a substrate-free TiO$_{2}$ film (tetragonal rutile, P42/mnm) with (100) orientation and 6 layers of cations (2×2 cell, with 5 HF taken up on each face per 54 Å² cell) was studied in r²SCAN+rVV10 (remark: not checked against measurements; these methods wrongly put other TiO2 phases below rutile), where its ΔE vs. bulk rutile (P42/mnm) + free HF at 0 K equals -245.5 meV per cation.